Computed values

We ran r²SCAN on Bi3Sn3Zr10 [No. 189] and found that its field gradient Vzz (Sn) is 11.2 ×10²¹ V/m², its field gradient's asymmetry (Sn) is 0.81, its field gradient Vzz (Bi) is -23.7 ×10²¹ V/m², its field gradient's asymmetry (Bi) is 0.70, its quadrupole coupling size (Bi) is 242 MHz and its highest NQR line (Bi) is 38.7 MHz.
We ran HSE on C9H12O3S [No. 4] and found that its calculated band gap is 4.68 eV.
When La2Ni4PdSb3 [P-4m2] is calculated with r²SCAN, the unscreened plasma energy of free electrons is 3.05 eV, the least unscreened plasma energy over polarisations is 1.80 eV, the lowest plasmon is 13.72 eV, the sunlight absorbed by an opaque piece is 48 %, the daylight through a 10 nm film is 32 % and the width of hyperbolic range is 0.00 eV.
When Ni13Tm3B2 [No. 191] is calculated with r²SCAN, the states at the Fermi level is 0.49 per eV per atom.
When CuLaSrGe3 [No. 69] is calculated with r²SCAN, the mean Bader basin volume (Sr) is 19.1 Å³, the mean Bader basin volume (La) is 24.0 Å³, the mean Bader basin volume (Cu) is 19.3 Å³ and the mean Bader basin volume (Ge) is 25.4 Å³.
When ZnAg2Pd [No. 123] is calculated with r²SCAN, the interband ε2 (0.5 eV) is 32, the interband ε2 (0.75 eV) is 34, the interband ε2 (1 eV) is 36, the interband ε2 (1.25 eV) is 28, the interband ε2 (1.5 eV) is 21 and the interband ε2 (2 eV) is 15.
We ran HSE on K2AsTe2 [Pnma] and found that its calculated band gap is 1.68 eV.
When NiEr6I10 [No. 2] is calculated with r2SCAN+rVV10, the elastic constant (C45) is 0.0 GPa, the elastic constant (C46) is -0.8 GPa and the elastic constant (C56) is -0.3 GPa.
When MgSc2YN [No. 123] is calculated with r²SCAN, the quadrupole coupling size (N) is 0.068 MHz and the highest NQR line (N) is 0.051 MHz.
When Mo2V4Ti3 [No. 12] is calculated with r²SCAN, the states at the Fermi level per eV per atom of its element (Ti 3d) is 0.95, the states at the Fermi level per eV per atom of its element (V 3d) is 1.06 and the states at the Fermi level per eV per atom of its element (Mo 4d) is 0.60.
We ran HSE on Ag2CsPSe4 [No. 23] and found that its calculated least direct gap is 1.63 eV and its calculated band gap with spin-orbit coupling is 1.63 eV.
We ran r²SCAN on Ca3Sr3Ba2 [No. 47] and found that its mean Bader charge (Ba) is 0.59 e, its mean Bader charge (Sr) is 0.46 e and its mean Bader charge (Ca) is -0.85 e.
We ran r2SCAN+rVV10 on IrLa3S2 [No. 139] and found that its colour CIELAB (L*) is 63, its colour CIELAB (a*) is -1, its colour CIELAB (b*) is 2 and its colour CIELAB (C*) is 2.
We ran HSE on RuAg3Sr2O6 [No. 12] and found that its calculated least direct gap is 1.96 eV.
When KC3O3 [No. 70] is calculated with r2SCAN shifted to the HSE06 gap, the refractive index at long wavelengths is 2.21, the electronic permittivity is 4.90, the refractive index at 589 nm is 3.15, the birefringence at long wavelengths is 1.035, the birefringence at 589 nm is 3.024 and the onset of direct absorption at 1 per μm is 1.88 eV.
We ran r2SCAN+U on VCeNa2F8 [No. 10] and found that its electron density of states mass is 8.3 m_e, its effective density of conduction states at 300 K is 6e+20 per cm³, its distance to the next conduction band of its spin is 1.25 eV, its distance to the conduction bottom of the other spin is 1.21 eV, its hole density of states mass is 25 m_e and its effective density of valence states at 300 K is 3.1e+21 per cm³.
We ran r²SCAN on Mo8WNb2 [No. 12] and found that its interband ε2 (0.5 eV) is 48, its interband ε2 (0.75 eV) is 27, its interband ε2 (1 eV) is 30, its interband ε2 (1.25 eV) is 32, its interband ε2 (1.5 eV) is 32 and its interband ε2 (2 eV) is 29.
We ran r2SCAN shifted to the HSE06 gap on IrRaF6 [No. 166] and found that its calculated onset above band gap is 0.09 eV, its onset of direct absorption at 10 per μm is 2.33 eV, its direct absorption at 589 nm is 0.00 per μm and its efficiency of an ideal solar cell 0.5 μm thick by direct absorption is 6.0 %.
When C11H11Br2NO5 [No. 2] is calculated with r2SCAN+rVV10, the energy above hull is 393 meV/atom, the cohesive energy is 4.64 eV/atom and the density is 2.05 g/cm³.
We ran r²SCAN on IrRh4Y2B4 [No. 69] and found that its mean Bader charge (Y) is 1.79 e, its mean Bader charge (Rh) is -0.55 e, its mean Bader charge (Ir) is -1.00 e and its mean Bader charge (B) is -0.10 e.
When K2SeBr2F4 [No. 139] is calculated with r2SCAN shifted to the HSE06 gap, the refractive index at long wavelengths is 2.03, the electronic permittivity is 4.14, the refractive index at 589 nm is 2.42, the birefringence at long wavelengths is 0.896, the birefringence at 589 nm is 1.689 and the onset of direct absorption at 1 per μm is 2.64 eV.
We ran r²SCAN on Ba2GaO7H7 [No. 15] and found that its calculated band gap is 4.74 eV.
We ran r²SCAN on Ga9Pt2Sc3 [No. 71] and found that its electrons per atom (filled shells, Sc 3d) is 1.9, its band centre from the Fermi level (filled shells, Sc 3d) is -1.98 eV, its electrons per atom (filled shells, Pt 5d) is 8.9, its band centre from the Fermi level (filled shells, Pt 5d) is -4.10 eV, its electrons per atom (filled shells, Ga 4s) is 1.0 and its band centre from the Fermi level (filled shells, Ga 4s) is -7.29 eV.
When VCa2SrCl8 [No. 10] is calculated with HSE, the calculated band gap is 4.34 eV.
We ran r²SCAN on Ga7Rh12Ca5 [No. 166] and found that its energy of formation is -0.69 eV/atom.
We ran r²SCAN on In4PtSr [No. 63] and found that its field gradient Vzz (Sr) is 4.71 ×10²¹ V/m², its field gradient's asymmetry (Sr) is 0.02, its quadrupole coupling size (Sr) is 34.7 MHz and its highest NQR line (Sr) is 5.79 MHz.
We ran r²SCAN on the 193Ir Mössbauer parameters of IrRuYbGe2 [No. 119] and found that its isomer shift against Ir metal (Ir) is -0.50 mm/s.
We ran r²SCAN on Ga4Ir2RhSr [No. 166] and found that its absorption of a small sphere in water (400 to 700 nm) is 17 μm²/μm³ and its absorption of a small sphere in water (700 to 1350 nm) is 5.2 μm²/μm³.
When Na2CuSi4O10 [P-1] is calculated with r²SCAN, the nearest neighbours (Si–O) is 1.58 Å, the nearest neighbours (Cu–O) is 1.93 Å and the nearest neighbours (Na–O) is 2.33 Å.
We ran r²SCAN on Pd5Au2Ga [I4/mmm] and found that its states at the Fermi level per eV per atom of its element (Pd 4d) is 0.92, its states at the Fermi level per eV per atom of its element (Au 5d) is 0.23, its states at the Fermi level per eV per atom of its element (Ga 4s) is 0.13 and its states at the Fermi level per eV per atom of its element (Ga 4p) is 0.13.
When CdSb2F8 [No. 12] is calculated with r2SCAN+rVV10, the mean electron mass is 1.20 m_e.
We ran r2SCAN+rVV10 on HfBeCs2Se4 [No. 70] and found that its energy of formation is -1.40 eV/atom.